First-principles data

crystal  space group  case  functional  remark  result
HfIn₅N₆  No. 12  -  DFT (PBEsol)  -  volume 12.8 Å³/atom
GeMn₂Pd₃  No. 164  at 6 gigapascals  HSE06 hybrid DFT  -  density of states within about 0.2 eV of the Fermi level 0.308 states/eV per atom; spin polarisation near the Fermi level -7.02 %; shear modulus (Hill average) 38.23 GPa; Young's modulus (Hill average) 106.5 GPa; elastic constant C11 242.4 GPa; elastic constant C12 136.0 GPa
Ag₄Au₃Cu₂Sn₃  No. 156  -  r2SCAN meta-GGA  -  volume 18.6 Å³/atom
Fe₇Ni  No. 139  -  DFT (PBEsol)  -  density of states within about 0.2 eV of the Fermi level 1.146 states/eV per atom; spin polarisation near the Fermi level -9.20 %; largest spin moment on one atom 2.442 μB; magnetocrystalline anisotropy (positive for an easy axis) -0.038 meV/atom; magnetocrystalline anisotropy per volume (positive for an easy axis) -0.549 MJ/m³; orbital moment of the most magnetic element 0.045 μB
MoSe₆W₂  No. 187  at 1.5 gigapascals  mTASK  -  mean electron mass 0.73 m_e
Al₅Cu₃NiRu  No. 99  -  vdW-DF-C09  -  density of states within about 0.2 eV of the Fermi level 0.221 states/eV per atom
Al₂Fe₃Ge  No. 164  using the Fe₃Al₂Si cell parameters  r2SCAN-L  -  density of states within about 0.2 eV of the Fermi level 0.827 states/eV per atom; spin polarisation near the Fermi level -56.78 %; largest spin moment on one atom 0.417 μB
AgAl₂CuS₄  No. 121  at 15 gigapascals  DFT (PBEsol)  -  hole mass (harmonic mean over directions) 0.533 m_e
C₇H₆ClNO₂  No. 2  at 1.5 gigapascals  HSE06+D3  -  theoretical smallest direct gap 4.585 eV
TaW8  I4/mmm  -  r2SCAN meta-GGA  -  density of states within about 0.2 eV of the Fermi level 0.369 states/eV per atom
Al₄As₃Ga₂P₃  No. 6  -0.5% (001) biaxial strain  r2SCAN meta-GGA  -  theoretical smallest direct gap 1.692 eV
C₂₀H₈N₂S₄  No. 4  at 1.5 gigapascals  optPBE-vdW  doubtful  hole mass (harmonic mean over directions) 6.668 m_e
InLi₈  No. 139  -  DFT-LDA  doubtful: the k-mesh, or the interpolation on it, may be too coarse  density of states within about 0.2 eV of the Fermi level 0.409 states/eV per atom
Ta4Rh  I4/m  -  BEEF-vdW  -  density of states within about 0.2 eV of the Fermi level 0.711 states/eV per atom
Ce4Pt3AuIn2  Amm2  -  PET-OMat-S (machine-learned potential)  -  volume 23.7 Å³/atom
monoclinic CBr4  C2/c  -  DFT-LDA  -  mean electron mass 2.74 m_e
NiSi₃Ta  No. 65  -  HSE06 hybrid DFT  -  volume 14.0 Å³/atom
ordered In₀.₈Ga₀.₂N  No. 82  -  PET-OMat-S (machine-learned potential)  -  shear modulus (Hill average) 63.26 GPa; Young's modulus (Hill average) 162.7 GPa; elastic constant C11 194.8 GPa; elastic constant C12 82.69 GPa; elastic constant C13 101.9 GPa; elastic constant C33 177.4 GPa
HfNO₂Y  No. 24  at 20 gigapascals  DSH  -  theoretical smallest direct gap 4.801 eV
AlAs₃Ga₄P₂  No. 44  -  r2SCAN meta-GGA  -  volume 21.8 Å³/atom
CoFePt₆  No. 139  -  r2SCAN meta-GGA  -  volume 14.5 Å³/atom
Eu₄GeSTe₄  No. 107  -  HSE12  -  largest spin moment on one atom 6.960 μB
GeRe₈  No. 139  -  HSE06 hybrid DFT  -  density of states within about 0.2 eV of the Fermi level 0.463 states/eV per atom
Al₄Ni₂PtTi  No. 160  -  DFT (PBEsol)  -  energy of formation -0.62 eV/atom